Calculations on an O atom (bonded to 3 In at 2.05 to 2.17 Å) in amorphous InGaZnO4 (cooled at 3 K/ps) (defect-free, quenched sample 1) with HSE06 on r2SCAN geometries (remark: such values missed their lab check; a learned potential made the glass) yield a C_Q(¹⁷O) of 5.03 MHz.
With LAK on r2SCAN geometries, we obtain for an O atom (bonded to 1 Ga and 3 Zn; 3.44 Å from the defect) at interstitial H (charge -1; as a hydroxyl; nearest metals Ga at 2.2 Å, Ga at 2.4 Å, Zn at 2.4 Å, Zn at 2.6 Å and Zn at 2.7 Å) in a-GaZnO (Ga:Zn = 1:1) (remark: such values missed their lab check; a learned potential made the glass; metals trap two of the electrons, and in HSE06 such forms are almost never as stable as charge +1; includes a lasting rearrangement of the glass; the sign means little, as η is near 1) a C_Q(¹⁷O) of 2.16 MHz.
With LAK on r2SCAN geometries, we obtain for an O atom (bonded to 4 In; 3.27 Å from the defect) at interstitial H (charge -1; as a hydroxyl; nearest metals In at 2.6 Å, In at 2.6 Å, In at 2.6 Å, In at 2.7 Å and In at 3.4 Å) in amorphous multicomponent oxide with In, Ga and Zn cations in a mole ratio of 10:1:1 (remark: such values missed their lab check; a learned potential made the glass; it may ionize in a larger cell; metals trap two of the electrons, and in HSE06 such forms are almost never as stable as charge +1; the sign means little, as η is near 1) a C_Q(¹⁷O) of 2.28 MHz.
Calculations on an O atom (bonded to 4 Zn; 3.22 Å from the defect) at interstitial H (charge +1; as a hydroxyl; nearest metals Zn at 2.2 Å, Zn at 2.5 Å, Zn at 2.5 Å, In at 2.7 Å and Zn at 3.1 Å) in amorphous In-Ga-Zn oxide (In:Ga:Zn = 1:1:2) with LAK on r2SCAN geometries (remark: such values missed their lab check; a learned potential made the glass) yield a C_Q(¹⁷O) of -2.29 MHz.
Calculations on an O atom (bonded to 2 In, 1 Ga and 1 Zn; 3.41 Å from the defect) at interstitial H (charge -1; as a hydroxyl; nearest metals Zn at 2.5 Å, In at 2.7 Å, In at 2.7 Å, In at 2.9 Å and Ga at 3.1 Å) in amorphous multicomponent oxide with In, Ga and Zn cations in a mole ratio of 4:2:3 with HSE06 on r2SCAN geometries (remark: such values missed their lab check; a learned potential made the glass; it may ionize in a larger cell; metals trap two of the electrons, and in HSE06 such forms are almost never as stable as charge +1) yield a C_Q(¹⁷O) of -3.05 MHz.
With r2SCAN, we obtain for an O atom (bonded to 1 In and 3 Zn at 1.88 to 2.30 Å) in amorphous multicomponent oxide with In, Ga and Zn cations in a mole ratio of 2:1:1 (pristine, quenched model 6) (remark: such values missed their lab check; a learned potential made the glass) a C_Q(¹⁷O) of -1.59 MHz and an electric field gradient asymmetry parameter of 0.82.
Calculations on an O atom (bonded to 2 In and 1 Ga; 1.52 Å from the defect) at interstitial H (charge +1; as a hydroxyl; nearest metals Ga at 2.3 Å, Ga at 2.3 Å, Zn at 2.7 Å, In at 2.8 Å and Zn at 3.0 Å) in amorphous multicomponent oxide with In, Ga and Zn cations in a mole ratio of 2:1:2 with r2SCAN (remark: such values missed their lab check; a learned potential made the glass) yield a C_Q(¹⁷O) of 3.81 MHz and an electric field gradient asymmetry parameter of 0.51.
Calculations on an O atom (of a hydroxyl; neighbours Ga at 1.91 Å (which has 5 O), In at 2.32 Å (6 O); H at 0.973 Å; 0.97 Å from the defect) at interstitial H (charge +1; as a hydroxyl; nearest metals Ga at 2.4 Å, In at 2.7 Å, Ga at 2.8 Å, Ga at 3.0 Å and In at 3.2 Å) in a-InGaO (In:Ga = 2:1) with HSE06 on r2SCAN geometries (remark: such values missed their lab check; a learned potential made the glass) yield a C_Q(¹⁷O) of 7.46 MHz and an electric field gradient asymmetry parameter of 0.64.
With LAK on r2SCAN geometries, we obtain for an O atom (bonded to 1 In, 1 Ga and 2 Zn at 1.86 to 2.44 Å) in amorphous multicomponent oxide with In, Ga and Zn cations in a mole ratio of 1:3:6 (pristine, quenched model 3) (remark: such values missed their lab check; a learned potential made the glass) a C_Q(¹⁷O) of -2.04 MHz.
With LAK on r2SCAN geometries, we obtain for an O atom (bonded to 2 In and 1 Ga; 3.51 Å from the defect) at an O vacancy (charge +2; the missing O was bonded to 2 In and 1 Ga; nearest metals In at 2.2 Å, In at 2.4 Å, Ga at 2.8 Å, Ga at 3.1 Å and Ga at 3.4 Å) in amorphous In-Ga oxide (In:Ga = 1:1) (remark: such values missed their lab check; a learned potential made the glass; includes a lasting rearrangement of the glass) a C_Q(¹⁷O) of 5.35 MHz.
With LAK on r2SCAN geometries, we obtain for an O atom (bonded to 1 In, 1 Ga and 2 Zn; 3.59 Å from the defect) at interstitial H (charge -1; as H on metal; nearest metals In at 1.8 Å, In at 2.5 Å, In at 2.9 Å, Zn at 3.3 Å and Zn at 3.5 Å) in amorphous multicomponent oxide with In, Ga and Zn cations in a mole ratio of 4:1:1 (remark: such values missed their lab check; a learned potential made the glass; usually not the lowest form at this charge; includes a lasting rearrangement of the glass) a C_Q(¹⁷O) of 2.90 MHz.